First-principles data

We ran HSE06 on r2SCAN geometries on an In atom (neighbours O at 2.09, 2.09, 2.20, 2.21, 2.24 and 2.33 Å; nearest metal Ga at 3.07 Å; 4.95 Å from the defect) at an O vacancy (charge +1; the missing O was bonded to 1 Ga and 2 Zn; nearest metals Zn at 1.6 Å, Ga at 1.8 Å, Zn at 2.4 Å, Zn at 2.6 Å and Ga at 2.8 Å) in amorphous InGaZnO_x (In/Ga/Zn molar ratio 1/3/6) (remark: a learned potential made the glass; this form is never the stable one in HSE06) and found that its integrated s spin density within the atom's PAW sphere is 0.001 electrons, its np↑ − np↓ within the atomic PAW sphere is 0.001 electrons and its atomic d spin population ρd within the PAW radius is 0.001 electrons.
When an In atom (neighbours O at 2.07, 2.11, 2.12, 2.16 and 2.19 Å; nearest metal Zn at 2.97 Å; 4.34 Å from the defect) at an O vacancy (charge +1; the missing O was bonded to 1 In, 1 Ga and 2 Zn; nearest metals Ga at 1.6 Å, In at 2.1 Å, Zn at 2.5 Å, Zn at 2.5 Å and Zn at 3.7 Å) in amorphous InGaZnO4 (cooled at 3 K/ps) is calculated with LAK on r2SCAN geometries (remark: a learned potential made the glass; this form is never the stable one in HSE06), the integrated s spin density within the atom's PAW sphere is 0.003 electrons, the np↑ − np↓ within the atomic PAW sphere is 0.002 electrons and the atomic d spin population ρd within the PAW radius is 0.001 electrons.